Q: What does the study of doping limits (r2SCAN, against HSE06's band edges) give for rhombohedral Ba3Sr2In2Se6 in R-3m?
A: The E_F − E_V at the p-type doping limit is 0.08 eV and the CBM energy minus n-type Fermi-level pinning energy is 0.45 eV.

Q: What does the study of doping limits (r2SCAN+rVV10, against HSE06's band edges) give for tetragonal AgI in P4/nmm?
A: The E_F − E_V at the p-type doping limit is -0.09 eV and the CBM energy minus n-type Fermi-level pinning energy is 1.07 eV.

Task: estimate the the study of doping limits (r2SCAN+rVV10, against HSE06's band edges) result for rhombohedral Bi2SeS2 in R-3m.
Answer: E_F − E_V at the p-type doping limit 0.37 eV and CBM energy minus n-type Fermi-level pinning energy -0.18 eV

Task: estimate the the study of doping limits (r2SCAN, against HSE06's band edges) result for orthorhombic PbSn2O6 in Pbcn.
Answer: E_F − E_V at the p-type doping limit 0.97 eV and CBM energy minus n-type Fermi-level pinning energy -2.10 eV